wurtzite AlN, nearest-neighbor N_i–Ga_Al pair, charge +2, spin 1/2, about C1 symmetry, nucleus: N with 4 Al at 1.83 to 1.90 Å, 3.7 Å from the atom with the most spin by HSE06 => p-projected spin magnetization within the atom's PAW sphere 0.019 electrons
hydroxylated (-111) surface of monoclinic HfO2 with 2.3 terminal and 2.3 bridging OH groups per nm², C atom (bonded to 2 H and 2 F) of intact adsorbed CH2F2, coverage 0.76 per nm² by HSE06 ΔSCF on r2SCAN+rVV10 geometries (remark: its lab check passed, but had no case like this; less sure, as electrons probably drifted into a level that the hole pulls down) => C 1s binding energy (referenced to the vacuum level of the adsorbate-free surface, calibrated to one measured line) 295.35 eV
the reaction CH3OH* → CH3O* + H* on Mo(321) precovered with 7.2 Cl per nm², 1.11 nm² cell by harmonic transition-state theory on RPBE//rev-vdW-DF2 => 200 °C forward rate constant, log10(k/s⁻¹) 10.1, 300 °C forward rate constant, log10(k/s⁻¹) 10.6, 400 °C forward rate constant, log10(k/s⁻¹) 11.0, log10 of the reverse rate constant in s⁻¹ at 300 °C, per site at unit coverages 2.0
reaction of Si(CH3)4 with N2H4 to form Si(CH3)3(NHNH2) and CH4 in the gas phase by ωB97M-V//ωB97X-D3(BJ) => Eckart tunnelling factor κ at 100 °C for the highest TS 1.5, Eckart tunnelling factor κ at 200 °C for the highest TS 1.3, Eckart tunnelling factor κ at 300 °C for the highest TS 1.2, Eckart tunnelling factor κ at 400 °C for the highest TS 1.1